Calculations on the (106) surface plane of Hf3AlGe5 (Amm2) with DFT-r2SCAN yield a specific surface energy of 1.4 J/m^2.
With DFT-r2SCAN, we obtain for an interstitial Ga atom (Ga_i) in Zr4N5 (C2/m) (remark: with one Zr atom pushed out of its site) a volume change on inserting one Ga atom of -2.2 Å^3.
Calculations on Cu2ZnGeTe4 (I-4) with DFT-HSE06 yield a formation energy of -0.3 eV/atom.
Calculations on the (110) surface plane of WMo (Fd-3m) (slab: large) with RPBE yield a *CO adsorption energy ΔE from RPBE of -1.65 eV.
With DFT-HSE06, we obtain for TlY3N2 (P6_3/mmc) a magnetization M of 0.0 Bohr magnetons per atom.
Calculations on ZrSn(BO3)2 (R-3) with DFT-HSE06 yield a calculated minimum direct band gap of 4.65 eV and a calculated band-gap energy (incl. SOC) of 4.54 eV.
With DFT-HSE06, we obtain for KSbTeO6 (P-31c) a magnetization M of 0.0 Bohr magnetons per atom.
With RPA, on RPBE's structures, we obtain for the (001) surface plane of SrCoSi (P4/nmm) an E_ads^RPA(CO) of -1.17 eV.
Calculations on the (013) surface of ErNiIr (Imma) (no spin) with DFT-r2SCAN yield a work function of 3.9 eV.
Calculations on substitutional Li on the Zn site (Li_Zn) in ilmenite-type ZnTiO3 (R-3) with r²SCAN, against HSE06's band edges yield a donor CTL below the CB minimum of 4.10 eV, an acceptor ionization energy of 0.67 eV and a deepest defect level measured from the nearest band edge of 0.67 eV.
Calculations on Ba24Sr7PrO32 (R3m) with r²SCAN0 yield a calculated density of 5.90 g cm⁻³.
Calculations on Y4IrIn (F-43m) with DFT-r2SCAN yield a formation energy of -0.7 eV/atom.
With DFT-HSE06, we obtain for Sn2O3 (P2_1/c) a calculated band gap of 2.6 eV.
With DFT-HSE06, we obtain for La4MgSi3O13 (P6_3) a calculated minimum direct band gap of 6.37 eV and a calculated band-gap energy (incl. SOC) of 6.35 eV.
Calculations on Cu2ZnO4 (I4_1/amd) with DFT-HSE06 yield a calculated band gap of 2.3 eV.
With DFT-r2SCAN, we obtain for La3Ir2B2N3 (I4/mmm) an incompressibility of 175 GPa.
Calculations on ScZn2Ge (P4/mmm) with r²SCAN+rVV10 yield a calculated density of 6.39 g cm⁻³, a signed distance to the hull of all other phases (positive above) of 34 meV/atom, an atomisation energy per atom of 3.36 eV/atom and a density of states at the Fermi level of 0.26 per eV per atom.
With DD-r²SCANH with spin-orbit coupling, we obtain for K6OI4 (R-3c) a calculated band gap of 4.9 eV.
With r²SCAN+D4, we obtain for HgGa2Se2 (R-3m) a modulus of rigidity of 13 GPa and a Young's modulus of elasticity of 33 GPa.
Calculations on the (0001) surface plane of Ta2Ni3Ru3 (P-6m2) (sites: 2) with RPA, on RPBE's structures yield an E_ads^RPA(CO) of -1.83 eV.
Calculations on the (100) surface plane of Zr4Co7Ga6 (Im-3m) with DFT-r2SCAN yield a specific surface energy of 2.1 J/m^2.
Calculations on Cu2MoBr6 (C2/m) with r²SCAN+rVV10 yield a formation energy of -0.5 eV/atom.
Calculations on the (111) surface of BiO2 (C2/c) with r²SCAN+rVV10 (remark: may be polar) yield a specific surface energy of 1.1 J/m^2.
Calculations on MgPt5P (P4/mmm) with DFT-r2SCAN yield an incompressibility of 218 GPa.